* Br4Cl2Cs2HgTl (I4/mmm): r2SCAN+rVV10 ΔH_f -1.33 eV atom⁻¹
* B5BaC (P4mm): phonons alone in r2SCAN, at 300 K electron λ_mfp (300 K, r2SCAN) 27.7 nm
* Bi2HfMgO6 (P21/c): DFT-HSE06 calculated smallest valence-to-conduction band separation at the same k-point 4.14 eV
* CaAgPb (P-6m2): DFT-r2SCAN ΔH_f -0.46 eV atom⁻¹
* Cl6NaRb2Sc (Fm-3m): DFT-HSE06 calculated smallest valence-to-conduction band separation at the same k-point 5.54 eV
* CdLi3Sb3Zn2 (Imm2): DFT-HSE06 calculated band-gap energy 1.31 eV
* beryllium diphosphide (I41/amd): DFT-HSE06 total (electronic + ionic) dielectric constant 9.8
* Ge2LiNaNi2 (P4mm): DFT-r2SCAN D_calc 4.71 g/cc, energy relative to the most stable decomposition products 46 meV per atom, atomization energy per atom 3.56 eV atom⁻¹, density of states at the Fermi level 0.36 per eV per atom
* C2N2NbZr3 (R-3m): r2SCAN, from the optical spectrum plasma frequency ω_p of the free electrons 6.21 eV
* AtLuO (P21/m): r2SCAN+D4 cell volume per atom 28.1 Å³/atom
* Pt2InSb (P-6m2): DFT-r2SCAN net magnetization 0.00 Bohr magnetons per atom
* AlCuTi (Imma): DFT-r2SCAN D_calc 5.29 g/cc, atomization energy per atom 4.45 eV atom⁻¹, density of states at the Fermi level 0.46 per eV per atom